{"formula": "Br₆K₃NaRb₂", "sg": "#12", "xc": "r2SCAN+rVV10", "average Bader charge of Rb [e]": 0.83, "average Bader charge of K [e]": 0.84, "average Bader charge of Na [e]": 0.89, "average Bader charge of Br [e]": -0.84}
{"formula": "CaLa₂O₆Pb", "sg": "#146", "xc": "DFT (r2SCAN)", "average Bader charge of Ca [e]": 1.57, "average Bader charge of Pb [e]": 2.08, "average Bader charge of La [e]": 2.14, "average Bader charge of O [e]": -1.32}
{"formula": "CaRh2PdGa4", "sg": "R-3m", "xc": "DFT (r2SCAN)", "average Bader charge of Ca [e]": 1.39, "average Bader charge of Rh [e]": -0.89, "average Bader charge of Pd [e]": -0.51, "average Bader charge of Ga [e]": 0.23}
{"formula": "AgMnO₈Se₂", "sg": "#12", "xc": "DFT (r2SCAN)", "average Bader charge of Ag [e]": 0.82, "average Bader charge of Mn [e]": 1.92, "average Bader charge of Se [e]": 2.97, "average Bader charge of O [e]": -1.08}
{"formula": "Al₃Cu₄La₂Zn", "sg": "#115", "xc": "DFT (r2SCAN)", "average Bader charge of La [e]": 1.47, "average Bader charge of Cu [e]": -1.40, "average Bader charge of Zn [e]": -0.13, "average Bader charge of Al [e]": 0.93}
{"formula": "AgCu₂Se₄Si", "sg": "#121", "xc": "DFT (r2SCAN)", "average Bader charge of Ag [e]": 0.36, "average Bader charge of Cu [e]": 0.48, "average Bader charge of Si [e]": 2.10, "average Bader charge of Se [e]": -0.85}
{"formula": "AuLa₄Se₃", "sg": "#13", "xc": "r2SCAN+rVV10", "average Bader charge of La [e]": 1.57, "average Bader charge of Au [e]": -1.82, "average Bader charge of Se [e]": -1.48}
{"formula": "CaCuO₂", "sg": "#11", "xc": "r2SCAN+U", "average Bader charge of Ca [e]": 1.55, "average Bader charge of Cu [e]": 1.07, "average Bader charge of O [e]": -1.31}